DFT results

Formula & Case & Method & Remark & Energy of the molecule beside the bond before it reacts (relative to the free gas and the empty glass) [eV] \\
\hline
porous carbon-doped oxide (SiCOH) with a methyl-to-silicon ratio of 2:3 (Si27C18O45H54 supercell) & reaction Si-O + H2S → Si-SH + H-O of one molecule with one Si-O bond, a single typical 1.63 Å bond between the attacked Si (bound to 3 O, 1 C) and the leaving O (bound to 2 Si, bond angle 143°) & r2SCAN+rVV10 & not checked against measurements; the glass is a bond-switching model & -0.35 \\
amorphous GeSe & reaction Ge-Se + NH3 → Ge-NH2 + H-Se of one molecule with one Ge-Se bond, at one 2.4 Å bond picked as typical, with the attacked Ge bonded to 4 Se, and the leaving Se to 2 Ge at an angle of 98° to the bond & r2SCAN on r2SCAN+rVV10 geometries & not checked against measurements; a learned potential made the glass; other bonds change too & 0.44 \\
a-Al3O3N & reaction Al-N + H2 → Al-H + H-N of one molecule with one Al-N bond, one typical bond, r(Al–N) = 1.85 Å, CN(attacked Al) = 2 O + 2 N, CN(leaving N) = 4 Al, θ at N = 85°, 107°, 125° relative to the bond & r2SCAN+rVV10 & not checked against measurements; a learned potential made the glass; the search is unsure in glasses with a metal & 1.50 \\
amorphous SiC:H dielectric whose H atomic fraction is 42% (represented by Si40C44H60) & reaction Si-C + HBr → Si-Br + H-C of one molecule with one Si-C bond, for cleavage of one typical Si–C bond of length 1.88 Å, Si center bound to 4 C, departing C bound to 2 H and 2 Si, angles at C of 107°, 108° and 111° to the bond & r2SCAN on r2SCAN+rVV10 geometries & not checked against measurements; the glass is a bond-switching model & 0.04 \\
amorphous GeSe2 & reaction Ge-Se + H2S → Ge-SH + H-Se of one molecule with one Ge-Se bond, at one 2.44 Å bond picked for a low transition state, with the attacked Ge bonded to 2 Se, and the leaving Se to 2 Ge at an angle of 94° to the bond & rev-vdW-DF2 on r2SCAN+rVV10 geometries & not checked against measurements; a learned potential made the glass & -0.13 \\